Computed values

When Rb2SeO2F4 (space group I4/mmm) is calculated with r2SCAN, the mass per unit volume is 3.790 g/cm³, the mean NN distance is 2.045 Å, the lattice parameter a is 5.947 Å, the cell parameter along the c axis is 8.869 Å and the mean distance d_avg of the 6 nearest atoms from the Se site is 1.784 Å.
We ran PBEsol on Mg2Sr (space group Fd-3m, No. 227) and found that its mass per unit volume is 2.473 g/cm³, its mean NN distance is 3.369 Å, its lattice parameter a is 9.012 Å and its mean distance d_avg of the 16 nearest atoms from the Sr site is 3.778 Å.
We ran r2SCAN on In6PAs5 (space group P-4m2, No. 115) and found that its mass per unit volume is 5.406 g/cm³, its mean NN distance is 2.626 Å, its lattice parameter a is 4.298 Å, its cell parameter along the c axis is 18.20 Å and its mean distance d_avg of the 4 nearest atoms from the In site is 2.630 Å.
We ran r2SCAN on CsK3Cu3Ag (space group Pmm2, No. 25) and found that its mass per unit volume is 3.257 g/cm³, its mean NN distance is 2.892 Å, its lattice parameter a is 4.586 Å, its cell parameter along the b axis is 5.023 Å, its Cs–neighbour distance averaged over the 2 closest atoms is 3.423 Å and its K–neighbour distance averaged over the 2 closest atoms is 3.297 Å.
When Cd2Si2P3Bi (space group C2, No. 5) is calculated with r2SCAN, the mass per unit volume is 5.088 g/cm³, the mean NN distance is 2.384 Å, the lattice parameter a is 12.23 Å, the cell parameter along the b axis is 5.834 Å, the cell parameter along the c axis is 6.005 Å and the lattice parameter β (conventional cell) is 117.4 degrees.
When Cu2Te2Se (space group R-3m, No. 166) is calculated with PBEsol, the mass per unit volume is 7.184 g/cm³, the mean NN distance is 2.610 Å, the lattice parameter a is 3.819 Å, the cell parameter along the c axis is 25.32 Å and the mean distance d_avg of the 6 nearest atoms from the Cu site is 2.610 Å.
We ran PBEsol on FeNbF6 (space group Fm-3m, No. 225) (-1% biaxial strain in the (001) plane) and found that its mass per unit volume is 3.480 g/cm³, its mean NN distance is 1.965 Å, its shortest Fe–neighbor distance in the first coordination shell is 1.996 Å, its distance from iron to the furthest atom in its first coordination sphere is 2.044 Å and its (001) out-of-plane strain is 0.406 %.
When RbIF2 (space group P63/mmc, No. 194) is calculated with HSE06, the mass per unit volume is 3.477 g/cm³, the mean NN distance is 2.298 Å, the lattice parameter a is 4.652 Å and the mean distance d_avg of the 6 nearest atoms from the Rb site is 2.900 Å.
When TiIrGa5 (space group P4/mmm, No. 123) is calculated with r2SCAN, the mass per unit volume is 8.649 g/cm³, the mean NN distance is 2.590 Å, the lattice parameter a is 4.163 Å, the cell parameter along the c axis is 6.522 Å and the mean distance d_avg of the 14 nearest atoms from the Ti site is 2.901 Å.
We ran PBEsol on LaCoSn5 (space group P4/mmm, No. 123) and found that its mass per unit volume is 8.084 g/cm³, its mean NN distance is 2.869 Å, its lattice parameter a is 4.594 Å, its cell parameter along the c axis is 7.702 Å and its first-shell ⟨d⟩ at the Sn site is 3.039 Å.
We ran r2SCAN on HfNbC (space group R3m, No. 160) and found that its mass per unit volume is 10.33 g/cm³, its mean NN distance is 2.211 Å, its lattice parameter a is 3.213 Å, its cell parameter along the c axis is 15.29 Å and its mean distance d_avg of the 3 nearest atoms from the Hf site is 2.264 Å.
When BaHgO2 (space group P63/mmc, No. 194) is calculated with r2SCAN, the mass per unit volume is 6.420 g/cm³, the mean NN distance is 2.161 Å, the lattice parameter a is 4.122 Å, the cell parameter along the c axis is 13.01 Å and the mean distance d_avg of the 6 nearest atoms from the Ba site is 2.697 Å.
When In4GaSb3As2 (space group R3m, No. 160) is calculated with r2SCAN, the mass per unit volume is 5.553 g/cm³, the mean NN distance is 2.665 Å, the lattice parameter a is 4.450 Å, the cell parameter along the c axis is 54.61 Å and the mean distance d_avg of the 4 nearest atoms from the Sb site is 2.773 Å.
When PdAlO2 (space group P63/mmc, No. 194) is calculated with r2SCAN, the mass per unit volume is 6.627 g/cm³, the mean NN distance is 1.928 Å, the lattice parameter a is 2.830 Å, the cell parameter along the c axis is 11.95 Å and the mean distance d_avg of the 6 nearest atoms from the Al site is 1.895 Å.
We ran r2SCAN on TaV2Si6 (space group C222) and found that its mass per unit volume is 6.306 g/cm³, its mean NN distance is 2.488 Å, its lattice parameter a is 4.652 Å, its cell parameter along the b axis is 7.982 Å, its cell parameter along the c axis is 6.401 Å and its mean distance d_avg of the 10 nearest atoms from the V site is 2.606 Å.
We ran r2SCAN on Mg2CdZnTe4 (space group R3m) and found that its mass per unit volume is 5.855 g/cm³, its mean NN distance is 2.948 Å, its lattice parameter a is 4.188 Å, its cell parameter along the c axis is 41.27 Å and its mean distance d_avg of the 6 nearest atoms from the Te site is 2.968 Å.
We ran HSE06 on InAl2Ga4P4Sb3 (space group Cm, No. 8) and found that its mass per unit volume is 4.546 g/cm³, its mean NN distance is 2.443 Å, its lattice parameter a is 13.67 Å, its cell parameter along the b axis is 4.097 Å, its cell parameter along the c axis is 12.27 Å and its lattice parameter β (conventional cell) is 95.47 degrees.
We ran r2SCAN on Cs2TiI2Br4 (space group I4/mmm, No. 139) and found that its mass per unit volume is 4.266 g/cm³, its mean NN distance is 2.890 Å, its lattice parameter a is 7.940 Å, its cell parameter along the c axis is 10.96 Å and its ⟨dNN⟩ for I is 2.789 Å.
When Mn5S4Se (space group Cm, No. 8) is calculated with r2SCAN (remark: not the ground state), the mass per unit volume is 3.456 g/cm³, the mean NN distance is 2.455 Å, the lattice parameter a is 13.37 Å, the cell parameter along the b axis is 4.032 Å, the cell parameter along the c axis is 9.877 Å and the lattice parameter β (conventional cell) is 119.6 degrees.
When In2SnTe2S3 (space group P1, No. 1) is calculated with PBEsol, the mass per unit volume is 4.279 g/cm³, the mean NN distance is 2.511 Å, the lattice parameter a is 6.396 Å, the cell parameter along the b axis is 7.130 Å, the cell parameter along the c axis is 7.254 Å and the S–neighbour distance averaged over the 2 closest atoms is 2.458 Å.
We ran r2SCAN+rVV10 on Sn2SeS3 (space group R-3m) and found that its mass per unit volume is 4.717 g/cm³, its mean NN distance is 2.596 Å, its lattice parameter a is 7.402 Å, its cell parameter along the c axis is 18.37 Å, its Se–neighbour distance averaged over the 3 closest atoms is 2.680 Å and its S–neighbour distance averaged over the 3 closest atoms is 2.581 Å.
When Pb2MgSn3Se6 (space group C2/m) is calculated with r2SCAN, the mass per unit volume is 6.396 g/cm³, the mean NN distance is 2.842 Å, the lattice parameter a is 18.59 Å, the cell parameter along the b axis is 4.254 Å, the cell parameter along the c axis is 8.544 Å and the lattice parameter β (conventional cell) is 102.9 degrees.
We ran r2SCAN on HfWTi2Si4 (space group Pm, No. 6) and found that its mass per unit volume is 7.900 g/cm³, its mean NN distance is 2.485 Å, its lattice parameter a is 5.002 Å, its cell parameter along the b axis is 3.696 Å, its cell parameter along the c axis is 6.486 Å and its lattice parameter β (conventional cell) is 91.17 degrees.
When Mo2Si (space group P-62m, No. 189) is calculated with r2SCAN, the mass per unit volume is 8.372 g/cm³, the mean NN distance is 2.530 Å, the lattice parameter a is 6.892 Å, the cell parameter along the c axis is 3.182 Å and the first-shell ⟨d⟩ at the Mo site is 2.699 Å.
When Ni3V2O8 (space group P-1) is calculated with r2SCAN, the mass per unit volume is 4.580 g/cm³, the mean NN distance is 1.763 Å, the lattice parameter a is 5.058 Å, the cell parameter along the b axis is 5.139 Å, the cell parameter along the c axis is 6.486 Å and the first-shell ⟨d⟩ at the Ni site is 1.961 Å. In the lab, Ni3V2O8 (Cmce) shows a density of 4.86 g/cm³ (powder, X-ray density, X-ray and neutron diffraction).
We ran r2SCAN on Ni2CuSi (space group I4/mmm) and found that its mass per unit volume is 8.091 g/cm³, its mean NN distance is 2.437 Å, its lattice parameter a is 3.634 Å and its mean distance d_avg of the 12 nearest atoms from the Si site is 2.481 Å.
We ran r2SCAN+D3(BJ) on HfZrTiTe6 (space group P312, No. 149) and found that its mass per unit volume is 6.769 g/cm³, its mean NN distance is 2.817 Å, its lattice parameter a is 6.783 Å, its cell parameter along the c axis is 6.668 Å and its Te–neighbour distance averaged over the 3 closest atoms is 2.850 Å.
When La2Cu2Sn (space group Immm) is calculated with r2SCAN, the mass per unit volume is 7.315 g/cm³, the mean NN distance is 2.813 Å, the lattice parameter a is 4.347 Å, the cell parameter along the b axis is 6.001 Å, the cell parameter along the c axis is 9.114 Å and the mean distance d_avg of the 10 nearest atoms from the Cu site is 3.046 Å.
When PtGe2 (space group Fm-3m) is calculated with r2SCAN, the mass per unit volume is 10.39 g/cm³, the mean NN distance is 2.605 Å, the lattice parameter a is 6.015 Å and the mean distance d_avg of the 4 nearest atoms from the Ge site is 2.605 Å.
When TaNb3Au6 (space group Amm2, No. 38) is calculated with r2SCAN, the mass per unit volume is 15.64 g/cm³, the mean NN distance is 2.877 Å, the lattice parameter a is 4.108 Å, the cell parameter along the b axis is 4.110 Å, the cell parameter along the c axis is 20.65 Å and the Nb–neighbour distance averaged over the 12 closest atoms is 2.898 Å.
When HfPt2Si2 (space group I4/mmm, No. 139) is calculated with r2SCAN, the mass per unit volume is 13.05 g/cm³, the mean NN distance is 2.471 Å, the lattice parameter a is 3.984 Å, the cell parameter along the c axis is 10.02 Å and the mean distance d_avg of the 4 nearest atoms from the Pt site is 2.427 Å.
We ran r2SCAN on AgZnInTe2Se (space group P1) and found that its mass per unit volume is 5.724 g/cm³, its mean NN distance is 2.582 Å, its lattice parameter a is 7.588 Å, its cell parameter along the b axis is 7.607 Å, its cell parameter along the c axis is 7.658 Å and its Te–neighbour distance averaged over the 4 closest atoms is 2.743 Å.